Simulation summary

According to transition-state theory on optB88-vdW//r2SCAN+rVV10, bis(ethylcyclopentadienyl)ruthenium adsorbed on a full inhibitor layer of aniline (bound by aniline + OH* → C6H6N* + H2O; 2.7 per nm²) on amorphous TiO₂ with 4.1×10¹⁴ OH/cm² (1.46 nm² cell, gas at 10 Pa) (remark: not checked against measurements; one patch of a glass that a learned potential made; with estimated vibrations) has a log₁₀ of the equilibrium fractional surface coverage of the undissociated molecule at 250 °C, reactions excluded of -1.4. According to r2SCAN+rVV10//rev-vdW-DF2, the reaction Mo(NH3)Br2* → MoBr2* + NH3* on Mo/N-terminated β-Mo2N(001) (remark: the same calculation in rev-vdW-DF2 missed its lab check) has an activation barrier relative to the adsorbed reactant of 0.89 eV. According to HSE06//r2SCAN+rVV10, the removal of one surface atom as SiCl(g) on Si0.5Ge0.5(100), with OH on each dimer's Si and H on its Ge, on alternate sides of the row, after replacing 1.6 OH per nm² by Cl (1.23 nm² cell) (remark: not checked against measurements; an upper bound; one random arrangement of the alloy) has a minimum removal energy over the sites sampled, any ligands coming from the surface of 5.93 eV. According to r²SCAN, Cl segregated at the Σ7 (321)[1̄11] symmetric tilt grain boundary in fcc Cu (substituting on the most open Cu site, one solute atom per 0.96 nm²) (remark: this method missed its lab check) has a dopant or impurity segregation energy, bulk Cu substitutional site as zero (negative if trapped) of -0.93 eV. At the HSE06 on r2SCAN+rVV10 geometries level, an NbOI2-type monolayer of NbOBr2 (at +2% biaxial strain, relaxed from a polar start) (remark: not checked against measurements) shows a valence band maximum relative to the vacuum above (at X) of -6.338 eV and a conduction band edge at Y with respect to the vacuum level above the slab of -4.409 eV. According to r2SCAN+rVV10//rev-vdW-DF2, CH₃NC(a) → CH₂NC(a) + H(a) on the Ru(0001) facet (remark: the same calculation in rev-vdW-DF2 missed its lab check) has an activation barrier relative to the adsorbed reactant of 0.73 eV. At the transition-state theory on r2SCAN+rVV10 level, the reaction O-H* + Hf(NMe2)4 → O-Hf(NMe2)3* + HNMe2 (Hf(NMe2)4 = tetrakis(dimethylamido)hafnium) at a full inhibitor layer of methoxytrimethylsilane (bound by SiMe3(OMe) + H* → SiC3H9* + CH4O; 2.5 per nm²), less one molecule per cell, on amorphous HfO₂ with 6.7×10¹⁴ OH/cm² (1.19 nm² cell, gas at 10 Pa) (remark: not checked against measurements; from a constrained structure, not a true saddle; one patch of a glass that a learned potential made; with estimated vibrations) shows a log10 of the site-normalised net rate (s⁻¹) at 150 °C, parallel reactions not considered of 4.1, a log10 of the site-normalised net rate (s⁻¹) at 250 °C, parallel reactions not considered of 4.1 and a log10 of the site-normalised net rate (s⁻¹) at 350 °C, parallel reactions not considered of 3.6. At the LDA level, Zn/Ge co-substituted wurtzite AlN with cation-site fractions of 8.33% Zn and 8.33% Ge (stress-free, one quasi-random Al40Zn4Ge4N48 cell) (remark: not checked against measurements) shows a unit-cell dimension a of 3.099 Å and a c of 4.984 Å.